Task: estimate the DFT (r2SCAN) result for the (0001) Cu3RbSe2 surface in P-3m1, trigonal.
Answer: E_vac − E_VBM 2.97 eV